Calculated properties

compound & symmetry & system & functional & remark & result \\
\hline
an O vacancy in amorphous In-W oxide (In:W = 14:1) & - & mean over sites, Fermi level at the conduction band minimum, against ½O2 & r2SCAN & a learned potential made the glass; not checked against measurements; single trapped electrons weren't searched, and may be lower in hybrids & E_form, charge state +2 2.00 eV \\
amorphous GaZnO_x (Ga/Zn = 1/1) & - & Ga atom (bonded to 4 O; 1.82 Å from the defect) at an O vacancy (charge +2; the missing O was bonded to 2 Ga and 2 Zn; nearest metals Ga at 1.8 Å, Ga at 2.0 Å, Zn at 2.1 Å, Zn at 2.6 Å and Zn at 3.4 Å) & LAK on r²SCAN geometries & such values missed their lab check; a learned potential made the glass & gallium-71 quadrupolar coupling C_Q 12.3 MHz \\
MgZnO2 (Pmc21) with Ce replacing 12.5% of the Mg atoms, i.e. 2.6×10²¹ Ce atoms per cm³ & - & atomically ordered alloy, neutral dopants on a regular lattice, r2SCAN cell of the dopant-free crystal, SOC off & r2SCAN & not checked against measurements & Ce character at the bottom of the conduction band 5.3 %; E_c(minority spin) − E_c(majority spin) 0.036 eV \\
HfSi(210) surface reaction SiH2I* → SiH2* + I* (Si-terminated slab, cell edges b < c < a) & - & - & harmonic transition-state theory on rev-vdW-DF2 & this method missed its lab check on barriers & log10 of the rate constant of the forward reaction in s⁻¹ at 200 °C 12.4; log10 of the rate constant of the forward reaction in s⁻¹ at 300 °C 12.4; log10 of the rate constant of the forward reaction in s⁻¹ at 400 °C 12.4; log10 k_b (s⁻¹ per site, unit coverages) at 300 °C 10.7 \\
Al-site Sn at the [1-10] symmetric tilt Σ3 (111) grain boundary in CsCl-type RhAl & - & most open Al substitutional site, solute coverage 1/0.61 nm⁻² & r2SCAN & not checked against measurements & solute binding energy relative to a substitutional site in bulk RhAl, negative if bound -0.78 eV \\
Ni2Al3 & P-3m1 & Br migration by the interstitial mechanism, at rest Br takes a site of Ni and pushes that atom out & r2SCAN & not checked against measurements; the lowest interstitial has a host atom off its site, which may take a high barrier to reach; reaching this path from the most stable site may cost more & diffusion barrier in the (001) plane without zero-point correction 1.04 eV; ZPE-corrected diffusion barrier in the (001) plane 1.03 eV \\
a shorted capacitor of tetragonal (P4mm) PbZr0.5Ti0.5O3 (001) between Ir(001) electrodes & - & 17 cation planes thick, ending in (Zr,Ti)O2, ordered alloy, fcc Ir strained to fit the film, abrupt single-domain model & PBEsol on r²SCAN+rVV10 geometries & the same calculation in r2SCAN+rVV10 missed its lab check; carriers spilled into the film in r2SCAN+rVV10, so barriers and fields reflect a pinned band edge, not the interface; includes any change in the interface's bonding & change in electron barrier height on polarisation reversal (pointing away from the electrode minus towards it) 1.08 eV \\
ZrSiO4 & I41/amd & aluminum replacing silicon paired with aluminum replacing silicon (AlSi–AlSi), charge -1, spin 1/2, about Cs symmetry, nucleus: Zr with 8 O at 2.08 to 2.32 Å, 2.22 Å from the atom with the most spin & r²SCAN on HSE06 geometries & this charge is never the stable one; the isotropic part is numerically unsure by about 3 MHz; the isotropic part lacks core polarization; in a test radical the isotropic part was over 25% off the all-electron value & isotropic ⁹¹Zr HFCC 7.58 MHz \\
amorphous In-Ga-Zn-O (In:Ga:Zn = 3:2:1) & - & O atom (bonded to 2 In and 2 Ga; 2.51 Å from the defect) at an O vacancy holding one H (charge -1; as H on metal; the missing O was bonded to 2 In and 1 Ga; nearest metals Ga at 1.9 Å, In at 2.3 Å, In at 2.3 Å, In at 3.3 Å and In at 3.5 Å) & HSE06 on r²SCAN geometries & such values missed their lab check; a learned potential made the glass; it may ionize in a larger cell; metals trap two of the electrons, and in HSE06 such forms are almost never as stable as charge +1 & electric quadrupole coupling constant C_Q of the O-17 nucleus -1.88 MHz \\
Si(100)-(2×1) surface made up of H–Si–Si–NH2 dimers with all NH2 groups on one side of the row & - & gain peak (mostly the antisymmetric C-H stretch of CH3 bonded to N; the higher in wavenumber of 2 such) in the infrared difference spectrum (after less before, reacting groups only, field normal to the surface, 20 cm-1 line width) of the step N-H* + Hf(NEtMe)4 → N-Hf(NEtMe)3* + HNEtMe, computational cell 1.2 nm² in area & r²SCAN+rVV10 & the product may have lower forms & wave number (harmonic) 3081 cm-1 \\
α-Ga2O3 (R-3c) containing 1.3×10²¹ cm⁻³ substitutional Zr on Ga sites (3.12% site fraction) & - & periodically doped with neutral impurities, r2SCAN cell parameters from before doping, excluding SOC & LAK on r²SCAN geometries & the same calculation in HSE06 missed its lab check & calculated band gap change of the undoped host at the same electron concentration in a jellium background -0.014 eV; optical mass of the pristine host at the same free-electron density with compensating jellium 0.438 mₑ; unscreened Drude plasma energy with the dopants replaced by jellium at the same free-electron density 2.02 eV \\
(0001) LaF3 & - & ligand transfer F* + AlCl(CH3)2 → Cl* + AlF(CH3)2, which hands Cl to a top La atom (originally bonded to 9 F; already with 1 Cl in place of as many F), periodic surface cell, 1.33 nm² in area & rev-vdW-DF2//r²SCAN+rVV10 & r2SCAN+rVV10 missed its lab check on barriers; a higher saddle may lie on the way; a lower path may exist; a more strongly bound state lies off this path; other bonds change too; the ligand ends on another atom; the products lie above the transition state; the saddle covers only part of the step; the saddle may be that of another motion & overall energy barrier, desorption included (largest energy rise from any state to any later state) 1.25 eV \\
silylated SiO2 (α-cristobalite, (101) face) with 2.4 –OSi(CH₃)₃ and 2.4 residual OH per nm² & - & surface O atom (bonded to H and Si, and to In of the adsorbate; 3.4 Å below the adsorbate-free surface's top heavy atom) beside intact adsorbed InCl3, at a coverage of 0.61/nm² & r²SCAN on r²SCAN+rVV10 geometries & one of several forms of this termination & Bader charge on O in the ground state -1.46 e; Bader charge of O with the core hole (hole charge included) -0.95 e \\
zinc-blende Si0.5Ge0.5 & F-43m & selenium replacing silicon (SeSi), an ordered alloy, charge +1, spin 1/2, about Td symmetry, nucleus: Ge with 3 Si at 2.38 to 2.39 Å and 1 Se at 2.60 Å, with the most spin, mean of 4 alike & r²SCAN on HSE06 geometries & the isotropic part lacks core polarization & ⁷³Ge Fermi contact hyperfine interaction -13.7 MHz; anisotropic ⁷³Ge hyperfine coupling constant b (A∥ = a + 2b) -6.53 MHz \\
Ge4Se3S & P-1 & Sb on S's site, an ordered alloy, in the growth that favours it most, with chemical potentials relative to the elements of 0 eV for Sb and -0.6 eV for S & r²SCAN+rVV10 with HSE06 band edges & not checked against measurements & ΔE_f(q = 0) with the Fermi energy at the VBM 1.35 eV; ΔE_f(q = -1) with the Fermi energy at the VBM 1.55 eV; defect formation energy E^f for a mid-gap Fermi level 0.82 eV \\
gaseous Ga(tBu)3 & - & name: tris(tert-butyl)gallium & G0W0@ωB97X-D3(BJ)//ωB97X-D3(BJ) & - & binding energy of occupied level 1, counted from the highest, with levels of like energy grouped 8.3 eV \\
gaseous BH(NH2)2 & - & name: diaminoborane & binary-encounter-Bethe (BEB) theory on G0W0 levels//ωB97X-D3(BJ) & not checked against measurements & total electron impact ionisation cross-section at 70 eV 7.84 Å²; total electron impact ionisation cross-section at 100 eV 7.67 Å²; total electron impact ionisation cross-section at 200 eV 6.13 Å²; total electron impact ionisation cross-section at 500 eV 3.62 Å²; total electron impact ionisation cross-section at 1000 eV 2.20 Å² \\
hydrogen loss from adsorbed CH3CH(CH3)OH (CH3CH(CH3)OH* → CH3CH(CH3)O* + H*) on the Ir(111) slab carrying 1.9 preadsorbed C5H4Me groups per nm² & - & slab area 1.61 × 10⁻¹⁴ cm² per cell & optB88-vdW//rev-vdW-DF2 & the same calculation in rev-vdW-DF2 missed its lab check on clean surfaces' barriers & reaction barrier measured from the adsorbed reactant 0.62 eV \\
Cl loss from SiHCl3* to give SiHCl2* and Cl* on the Si-terminated (111) facet of C54-type TiSi2 already carrying 8.8 Si adatoms per nm² & - & slab area 1.36 × 10⁻¹⁴ cm² per cell & RPBE//rev-vdW-DF2 & it binds differently on the clean surface & ΔΔE_TS (covered − clean, each vs. gas phase) 0.18 eV \\
monoclinic ZrO2 & - & niobium replacing zirconium paired with lanthanum replacing zirconium (NbZr–LaZr), charge -1, spin 1/2, about C1 symmetry, nucleus: Nb with 7 O at 1.98 to 2.29 Å, part of the defect and with the most spin & PBEsol on HSE06 geometries & transition-metal guests' couplings missed their lab check; much of the isotropic part may be the PAW potential's error; the PAW potential put a test molecule's isotropic part far off; the orbital term is left out, and may be large & isotropic HFCC of niobium-93 -133 MHz \\
O vacancy with added NH near the interface of Al2O3 on Al0.25Ga0.75N(0001) & - & a-Al2O3/Al0.25Ga0.75N(0001) Ga-face, interface 1, 0.8 Å into the a-Al2O3 & HISS & one site in one model; a nearby site is lower; a lower state of another sort isn't counted; a lower structure may be missing; not checked against measurements & ΔE_rxn for passivation against N2 and H2 molecules at a mid-gap E_F of Al0.25Ga0.75N (negative exothermic) -1.63 eV; passivation reaction energy (negative if exothermic) from NH3, releasing H2 (Fermi level at mid-gap of Al0.25Ga0.75N) -0.40 eV \\
sinoite (Si2N2O) & - & oxygen antisite on the nitrogen site paired with aluminum replacing silicon (ON–AlSi), charge -1, spin 1/2, about C1 symmetry, nucleus: N with 3 Si at 1.73 to 1.74 Å, 2.73 Å from the atom with the most spin & HSE06 & this charge is never the stable one & p-orbital spin population in the atom's PAW sphere 0.025 electrons \\
amorphous InGaO_x (In/Ga = 2/1) & - & Ga atom (bonded to 4 O; 3.75 Å from the defect) at an O vacancy holding one H (charge +1; as H on metal; the missing O was bonded to 1 In and 2 Ga; nearest metals In at 1.6 Å, Ga at 1.9 Å, Ga at 3.2 Å, In at 3.2 Å and Ga at 3.3 Å) & LAK on r²SCAN geometries & such values missed their lab check; a learned potential made the glass; includes a lasting rearrangement of the glass; the sign means little, as η is near 1 & gallium-71 quadrupolar coupling C_Q 21.4 MHz \\
InAs (F-43m) with Sc on 3.12% of the In sites (5.6×10²⁰ cm⁻³) & - & periodic array of neutral dopants, at the undoped r2SCAN+rVV10 lattice, no spin-orbit coupling & LAK on r²SCAN geometries & not checked against measurements & calculated band gap E_g of the undoped host 0.588 eV; calculated doped-supercell band gap (filled to empty bands, sampled k-points) 0.744 eV \\
second intermediate of Si–N bond scission in SiF3–NHSiH3 (silicon nitride cluster model) by F⁻ in aqueous solution & - & 4 further explicit waters, etchant at 1 mol/L, associative path; at this point: adduct & ωB97M-V/SMD//B3LYP-D4 & - & bond order (Wiberg) of the Si–N linkage to the departing fragment 0.61; IAO net charge q(Si) of the central atom 1.94 e; IAO partial charge of the leaving nitrogen atom -1.17 e; Wiberg bond order (WBO) of the new silicon–oxygen bond 0.38 \\
amorphous In-Ga-Zn oxide (In:Ga:Zn = 4:2:3) & - & O atom (neighbours In at 2.00 Å (which has 5 O), In at 2.04 Å (5 O), In at 2.10 Å (5 O); 2.44 Å from the defect) at an O vacancy holding two H (charge 0; as two H on metals; the missing O was bonded to 1 In, 1 Ga and 2 Zn; nearest metals Ga at 1.6 Å, Zn at 1.9 Å, In at 2.5 Å, Zn at 2.7 Å and Zn at 3.4 Å) & r2SCAN & not checked against measurements; a learned potential made the glass; with the core hole its sign may differ & initial-state contribution to the O 1s binding energy shift from the average over O atoms in the defect-free film -0.53 eV; O 1s BE shift (initial state only, same atom, defective minus pristine) -0.86 eV \\
rutile GeO2 (P42/mnm) doped with W on 4.17% of the Ge sites (1.5×10²¹ cm⁻³) & - & periodic neutral doping, host r2SCAN lattice, site symmetry 2/m 2/m 2/m, without spin-orbit coupling & r2SCAN & not checked against measurements; another form is close in energy, and other methods may prefer it; dopant states pin the Fermi level, so the carrier count is an estimate & electron–dopant coupling strength (RMS matrix element × cell volume, Δk = 0.73 Å⁻¹, 1.54 eV from the CB edge) 40 eV Å³ \\
single Ti adatom on hydroxylated monoclinic HfO2(-111), with 2.3 terminal OH and 2.3 bridging OH per nm² & - & adsorbate–surface reactions permitted & rev-vdW-DF2 & the same calculation in r2SCAN+rVV10 missed its lab check; may include a change of the surface itself; it reacts with the surface, and a lower structure may well be missing & energy gain on adsorption of an isolated atom, E(slab) + E(free atom) − E(adatom/slab) 2.58 eV \\
CoCp2 adsorbed on fluorinated rutile TiO2(110), with 5.2 terminal F and 5.2 bridging F per nm² & - & molecular adsorption, coverage 0.87 nm⁻² & r²SCAN+rVV10 & not checked against measurements; a self-trapped state could be lower; the gap nearly closes, so it's sensitive to the cell and method; depends on the slab's thickness; the surface is metastable, as it has a lower form & energy of adsorption, negative when adsorption is favorable -2.77 eV \\
bilayer of GaSe-type GaInTe2 (Te-Ga-In-Te from the bottom) on GaSe-type GaInTe2 (Te-In-Ga-Te from the bottom) midway between AbbA BccB and AbbA CaaC stacking & - & site letters run upward through the stack, cations lowercase and anions uppercase & r²SCAN+rVV10 & not checked against measurements & total energy minus that of the AbbA BccB stacking sequence 21.11 meV per unit cell; van der Waals gap (distance between facing atomic planes) 3.635 angstrom \\
formation of Al(CH3CH(CH2)CH3)2* and (Cp)* from Al(CH3CH(CH2)CH3)2(Cp)* on RuAl(110) terminated by both Al and Ru atoms & - & - & harmonic transition-state theory on rev-vdW-DF2 & this method missed its lab check on barriers & log10 k_b (s⁻¹ per site, unit coverages) at 300 °C 8.0; log10 γ at 300 °C, γ = reaction probability per gas-surface collision 0.0 \\
amorphous In-Ga-Zn-O (In:Ga:Zn = 1:4:1) & - & mean spectrum of 8 random O atoms, quenched, defect-free, sample ID 5, 1 eV broadening applied, energy calibrant: measured ZnO peak & r²SCAN with half a core hole & not checked against measurements; a learned potential made the glass & height of the only peak in the O K-edge absorption cross-section 1.11 Mb \\